Simulation summary

## ZrNi5 (space group F-43m), neutral Zr vacancy, 24-atom cell, Zr-rich
LDA results
defect formation energy: 6.2 eV